ordered Sr$_{0.5}$Ca$_{0.5}$O$_{2}$ (No. 12); r²SCAN; formation enthalpy -2.08 eV/atom
Rb$_{2}$SiAs$_{2}$ (No. 72); r²SCAN; formation enthalpy -0.58 eV/atom